First-principles data

| Crystal | Symmetry | Theory | Remark | Result |
|---|---|---|---|---|
| half-Heusler TaPtGa | - | vdW-DF3-opt1 | doubtful | orientationally averaged effective hole mass (harmonic average) 0.241 m_e |
| monoclinic Zn2GeSeS3 | Cm | DFT-PBEsol | - | orientationally averaged effective hole mass (harmonic average) 0.692 m_e; modulus of rigidity (Hill average) 25.46 GPa; Young's modulus (Voigt–Reuss–Hill average) 63.90 GPa; ν (Hill average) 0.255; longitudinal sound velocity v_l (polycrystalline) 4.298 km s⁻¹ |
| tetragonal NaKSe | P4/nmm | DFT-PBEsol | - | orientationally averaged effective hole mass (harmonic average) 1.418 m_e |
| monoclinic InAl4PAs4 | Cm | DFT-r2SCAN | - | orientationally averaged effective hole mass (harmonic average) 0.294 m_e |
| Cs3Nb2BiO9 | P-3m1 | LAK | doubtful | orientationally averaged effective hole mass (harmonic average) 1.458 m_e |
| ZrIrSb | F-43m | TASK | - | orientationally averaged effective hole mass (harmonic average) 0.308 m_e |
| rhombohedral CsAgBr2 | R-3m | DFT (LDA) | doubtful | orientationally averaged effective hole mass (harmonic average) 1.022 m_e |
| elpasolite Cs2NaLuBr6 | - | N12 | doubtful | orientationally averaged effective hole mass (harmonic average) 1.480 m_e |
| trigonal SrAl2C2 | P-3m1 | TASK | - | orientationally averaged effective hole mass (harmonic average) 0.468 m_e |
| triclinic InGa3S2Te4 | P1 | TASK | - | orientationally averaged effective hole mass (harmonic average) 0.543 m_e |
| tetragonal AgAl2AsSe2 | I-4m2 | optB88-vdW | doubtful | orientationally averaged effective hole mass (harmonic average) 0.310 m_e |
| triclinic MgAl2SeS2Te | P1 | DFT-PBEsol | doubtful | orientationally averaged effective hole mass (harmonic average) 0.909 m_e |
| trigonal Cd5HgZn2Te8 | P3m1 | AM05 | - | orientationally averaged effective hole mass (harmonic average) 0.126 m_e |
| tetragonal Ca2LaNbO6 | I4/m | DFT-r2SCAN | doubtful | orientationally averaged effective hole mass (harmonic average) 1.584 m_e |
| cubic NbCoPb | F-43m | DFT (LDA) | doubtful | orientationally averaged effective hole mass (harmonic average) 1.267 m_e |
| rhombohedral Rb3Ag3Sb2 | R-3m | rev-vdW-DF2 | - | orientationally averaged effective hole mass (harmonic average) 0.652 m_e |